DFT results

Compound & Symmetry & Case & Theory & Calculated lowest direct band-gap energy E_dir [eV] \\
\hline
ordered Cd₀.₅Zn₀.₅Te & R3m & (112̄0) face, 4.4 Å thick film & PBE0@PBE & 3.643 \\